orthorhombic BaGa₂Si₂ (Cmcm)
functional: DFT (r2SCAN)
cell parameter a: 4.282 Å
unit cell dimension b: 10.74 Å
unit-cell parameter c: 9.972 Å
density ρ: 4.821 g/cm^3
average nearest-neighbor distance: 2.630 Å
shortest interatomic distance d_min: 2.413 Å

GePbC (P-3m1)
functional: DFT-PBEsol
E_form: 0.9 eV per atom

1T-PtS₂, Sb_{S} center, 5.56% Sb
functional: r²SCAN+rVV10
cell parameter a: 3.594 Å
unit-cell parameter c: 4.921 Å
average distance from the dopant site to its 3 nearest neighbors: 2.615 Å
relative change in volume per atom: -1.751 %

monoclinic BaAg₂SnS₂Se₂ (C2)
functional: vdW-DF-C09
electron band mass: 0.24 m₀

monoclinic Hf₂Ni₂Zn₃ (C2/m), (001) face, 11.6 Å film
functional: vdW-DF-C09
remark: doubtful: it includes the strain energy of another functional's geometry
specific surface energy: 2.3 J m-2

tetragonal ZrPd₂ (I4/mmm), neutral Cᵢ center, 27-atom cell
functional: DFT (r2SCAN)
largest displacement of a host atom: 0.339 Å

hexagonal KBaBi (P6₃/mmc)
functional: r²SCAN+SOC
E_form: -0.9 eV per atom

rhombohedral InSnSb₂ (R-3m), Ga_{In} center, 1 in 7
functional: WC
average DOS within approximately ±0.4 eV of the Fermi level: 0.516 states/eV per atom

monoclinic Cs₃IrF₆ (C2/m), neutral Fᵢ center, 30-atom cell
functional: r²SCAN+D3(BJ)-ATM
cell spin magnetic moment: 1 μB

α-NdB₃O₆, (100) face, 7.9 Å film
functional: BEEF-vdW
maximum site-projected spin moment: 2.846 μB

YAg6Al4 (P-6m2), Pb substituting for Ag (4-fold site), 1 in 18
functional: BEEF-vdW
average DOS within approximately ±0.4 eV of the Fermi level: 0.290 states/eV per atom

rhombohedral MoNiAl₁₀ (R-3), Li_{Ni} center, 1 in 4
functional: DFT (r2SCAN)
average DOS within approximately ±0.4 eV of the Fermi level: 0.453 states/eV per atom

tetragonal ZrPd₅Ag₂ (I4/mmm), neutral Ag_{Zr} center, 32-atom cell
functional: DFT (r2SCAN)
average DOS within approximately ±0.4 eV of the Fermi level: 0.421 states/eV per atom

Ta8Ag (I4/mmm), Li substituting for Ag, 1 in 5
functional: DFT (r2SCAN)
cell parameter a: 9.711 Å
unit-cell parameter c: 3.415 Å
average distance from the dopant site to its 14 nearest neighbors: 3.031 Å
relative change in volume per atom: -0.319 %

Na6CdGe2 (C2/m), (010) surface, 5.2 Å film
functional: HSE12s
remark: doubtful: it includes the strain energy of another functional's geometry
specific surface energy: 0.3 J m-2

tetragonal BaAu₂InSn (P4/nmm), (110) face, 7.3 Å film
functional: PET-MAD-S 1.6 (machine-learned potential)
specific surface energy: 0.7 J m-2